formula; symmetry; system; functional; calculated band gap [eV]
H₄SnP₂F₂; C2/m; -; DFT (LDA); 0.90
ZrMoS4; Pmmn; -; DFT-r2SCAN; 0.00
ordered Zr₀.₅Hf₀.₅SeTe; P2/m; -; r2SCAN+rVV10+SOC; 0.00
KGaPH; P3m1; -; DFT-HSE06; 2.79
strontium lanthanum niobium oxide SrLaNb₂O₆; I-42m; -; DFT-HSE06; 0.00
Ti₂Nb₂CN₃; P4mm; -; HSEsol; 0.00
ordered CsBa₀.₅Sr₀.₅Cl₃; P4/m; -; DFT-HSE06; 6.33
ordered Zn₀.₅Mg₀.₅Se₀.₂₅Te₀.₇₅; R3m; -1% uniaxial strain along [11-20]; rSCAN; 1.96